Rb2PbCd2Se4 (C2/m, No. 12) was studied in hybrid DFT (HSE06), where its mean distance from Rb to its 14 nearest neighbours equals 3.929 Å.